Crystal & Space group & Functional & Remark & Formation energy [eV/atom] \\
\hline
tetragonal Fe4Cd3Ge & No. 123 & r²SCAN & doubtful: it relaxed to a cell whose proportions differ from the given one's by over 8% & 0.31 \\
tetragonal Ba2ScTaO6 & No. 123 & LDA & - & -3.52 \\